Q: What does r2SCAN+rVV10 give for trigonal MgSb2Te2 (P-3m1, #164)?
A: The calculated band gap is 0.0 eV.

Task: estimate the r2SCAN+rVV10 result for rhombohedral Rb2Ca3Si4Te4O24 (R-3, #148).
Answer: shear modulus 36 GPa and Young's modulus 94 GPa

Q: What does HSE06 give for Be9(SeO5)(SeO4)8 (P1)?
A: The volume is 13 Å³ per atom.

Q: What does RPBE give for the tetradymite-type Bi2TeSe2 (0001) surface?
A: The adsorption energy of H by RPBE is 1.17 eV.

Task: estimate the r2SCAN+U result for monoclinic Ce8Pt2ZrO20 (C2/m, #12).
Answer: magnetic moment 0.0 μB per atom

Q: What does PBEsol give for orthorhombic Cs2Rh2PtGe3 (Cmcm, #63)?
A: The density is 7.27 g/cm³, the energy above competing phases is 82 meV/atom and the states at Fermi level is 0.25 per eV per atom.

Task: estimate the r2SCAN result for Ti2NbB4 (Imm2).
Answer: shear modulus 224 GPa and Young's modulus 519 GPa

Task: estimate the r2SCAN result for orthorhombic Li2CdSiO4 (Pmn21, #31).
Answer: density 4.15 g/cm³ and cohesive energy 4.92 eV/atom

Task: estimate the r2SCAN result for orthorhombic TiMoB3 (Cmcm, #63).
Answer: density 6.35 g/cm³, energy above competing phases 15 meV/atom, cohesive energy 6.62 eV/atom and states at Fermi level 0.30 per eV per atom

Q: What does r2SCAN+rVV10 give for cubic As4S3 (P213, #198)?
A: The bulk modulus is 11 GPa.
In the lab, As4S3 (dimorphite, Pnma) shows a bulk modulus of 17 GPa (isothermal, static compression).

Task: estimate the r2SCAN result for the tetragonal ZrNbN2 (001) surface (P4/nmm, #129).
Answer: surface energy 1.3 J/m²

Q: What does HSE06 give for monoclinic Bi2Ti4O11 (C2/c, #15)?
A: The calculated least direct gap is 3.95 eV and the calculated band gap with spin-orbit coupling is 3.59 eV.
As measured, it has an optical gap of 3.24 eV (monoclinic, powder, UV-Vis diffuse reflectance).

Q: What does r2SCAN give for trigonal TaPd8Cu6 (P-31m, #162)?
A: The shear modulus is 58 GPa and the Young's modulus is 158 GPa.

Q: What does HSE06 with spin-orbit coupling give for Li2Pb2TeSe2 (R-3m)?
A: The excess of the least direct gap over the band gap by HSE06 with spin-orbit coupling is 0.00 eV and the narrowing of HSE06's band gap by spin-orbit coupling is 0.71 eV.

Task: estimate the a calculation of Ce³⁺'s light (r2SCAN+U ΔSCF and a learned potential's force constants) result for triclinic La7Gd9Si8O40 (P1, #1).
Answer: width of each of Ce³⁺'s two emission bands at 300 K 354 meV

Task: estimate the r2SCAN result for Ta2TeSe3 (P63/mmc).
Answer: magnetic moment 0.0 μB per atom